Computed values

We ran r²SCAN on the (100) surface of RbCu2S3 (C2/m) (remark: perhaps lowered by a distortion) and found that its surface energy per unit area is 0.1 J m-2.
We ran derived from G₀W₀@HSE06 on Pt2BaP3 (P2_1/c, no. 14) and found that its E_g(G0W0) − E_g(HSE06) is 0.07 eV.
We ran r2SCANh on LaTlS2 (R-3m, no. 166) and found that its E_form is -1.8 eV atom⁻¹.
We ran r²SCAN on CoFeB (Ima2, no. 46) and found that its E_form is -0.2 eV atom⁻¹.